First-principles data

Mn-Co-Ga compound Mn3Co3Ga2 (space group Pmmm) / r2SCAN / imaginary part of the dielectric constant due to interband transitions at 0.5 eV 43 / imaginary part of the dielectric constant due to interband transitions at 0.75 eV 48 / imaginary part of the dielectric constant due to interband transitions at 1 eV 40 / imaginary part of the dielectric constant due to interband transitions at 1.25 eV 35 / imaginary part of the dielectric constant due to interband transitions at 1.5 eV 27 / imaginary part of the dielectric constant due to interband transitions at 2 eV 19
Ba3Sb2O7 (space group I4/mmm) / r2SCAN / imaginary part of the dielectric constant due to interband transitions at 0.5 eV 0.00 / imaginary part of the dielectric constant due to interband transitions at 0.75 eV 0.06 / imaginary part of the dielectric constant due to interband transitions at 1 eV 2.6 / imaginary part of the dielectric constant due to interband transitions at 1.25 eV 12 / imaginary part of the dielectric constant due to interband transitions at 1.5 eV 0.36 / imaginary part of the dielectric constant due to interband transitions at 2 eV 0.00
Pd4Zn3 (space group R-3) / r2SCAN / imaginary part of the dielectric constant due to interband transitions at 0.5 eV 61 / imaginary part of the dielectric constant due to interband transitions at 0.75 eV 54 / imaginary part of the dielectric constant due to interband transitions at 1 eV 32 / imaginary part of the dielectric constant due to interband transitions at 1.25 eV 25 / imaginary part of the dielectric constant due to interband transitions at 1.5 eV 19 / imaginary part of the dielectric constant due to interband transitions at 2 eV 14
Mg-Rh-Bi compound Mg3RhBi (space group Pm) / r2SCAN / imaginary part of the dielectric constant due to interband transitions at 3 eV 12 / imaginary part of the dielectric constant due to interband transitions at 5 eV 6.0
Sr-Pd-Pt-In compound SrPdPtIn5 (space group Imm2) / r2SCAN / imaginary part of the dielectric constant due to interband transitions at 3 eV 9.7 / imaginary part of the dielectric constant due to interband transitions at 5 eV 4.6
La2Ni3GaSi4 (space group P-4m2) / r2SCAN / imaginary part of the dielectric constant due to interband transitions at 0.5 eV 41 / imaginary part of the dielectric constant due to interband transitions at 0.75 eV 27 / imaginary part of the dielectric constant due to interband transitions at 1 eV 20 / imaginary part of the dielectric constant due to interband transitions at 1.25 eV 21 / imaginary part of the dielectric constant due to interband transitions at 1.5 eV 19 / imaginary part of the dielectric constant due to interband transitions at 2 eV 16
La2FeGa6 (space group Fm-3m) / r2SCAN / imaginary part of the dielectric constant due to interband transitions at 3 eV 18 / imaginary part of the dielectric constant due to interband transitions at 5 eV 10
Cu-Al compound CuAl3 (space group P42/n) / r2SCAN / imaginary part of the dielectric constant due to interband transitions at 3 eV 12 / imaginary part of the dielectric constant due to interband transitions at 5 eV 3.5